Calculations on Sb4SeTe5 (space group C2/m) with PET-OMat-S (machine-learned potential) (remark: doubtful: it includes the strain energy of another functional's geometry) yield a formation energy per atom of -0.15 eV/atom.
With GGA-PBEsol, we obtain for Si-site Ge (Ge_Si) in cubic SrSi2 (1 in every 16 substituted) a substitutional energy of -0.07 eV.
Calculations on Bi substituting for Cd in CdHgTe2 (space group P-4m2) (1 in 8) with r²SCAN (remark: doubtful) yield a substitutional energy of 2.09 eV.
Calculations on B2 NiAl with GGA-PBE yield a formation energy per atom of -0.65 eV/atom. When it is measured, the formation enthalpy is -120 kJ/mol (B2).
With HSE06@PBE, we obtain for N-site C (C_N) (site 8 of 8) in SnGeSiN4 (space group #6) (12.5% C-doped) a calculated gap between the highest occupied and lowest unoccupied levels of 1.839 eV, a total magnetization of the cell of 1 μ_B and a maximum spin magnetic moment on a single atom of 0.238 μ_B.
Calculations on the (11-20) surface of AlYO3 (space group P3m1) (8.3 Å film) with MACE-MPA-0+D3(BJ) (machine-learned potential) yield a specific surface energy of 1.31 J/m².
With PBE+D4, we obtain for the (10-10) surface of wurtzite GaN (8.4 Å thick) an ionization potential of 5.63 eV. Experiment gives GaN (P63mc) an ionisation energy of 7.5 eV (p-type; sum of electron affinity and band gap).
With GGA-PBEsol, we obtain for a neutral Si vacancy (site 2 of 2) in GeSi3O8 (space group C2) (24-atom cell, from the pure elements) an E_f of 15.63 eV.
Calculations on MnZn3 (space group #194) with vdW-DF yield a magnetization M of 0.81 μ_B/atom.
With GGA-PBEsol, we obtain for Li6AgZn (space group #166) a lattice parameter along the a axis of 4.498 angstrom, a c of 22.03 angstrom, a mass density of 2.774 g/cm^3, a nearest-neighbor distance averaged over all atoms of 2.748 angstrom and a shortest interatomic distance of 2.742 angstrom.
Calculations on a sheet of Hf2TeSe3 (space group P-3m1) (2 layers) with r2SCAN+rVV10 yield an ionization potential of 5.29 eV.
Calculations on the (11-20) surface of TaNbC2 (space group P-6m2) (4.5 Å film) with GGA-PBEsol yield a WF of 3.98 eV.